Computed values

- Mg2PdCuGa4 intermetallic in Amm2: r2SCAN mean Bader charge (Mg) 1.60 e, mean Bader charge (Pd) -1.43 e, mean Bader charge (Cu) -0.90 e, mean Bader charge (Ga) -0.22 e
- La8CoNi2 intermetallic in C2/m: r2SCAN mean Bader charge (La) 0.61 e, mean Bader charge (Co) -1.56 e, mean Bader charge (Ni) -1.65 e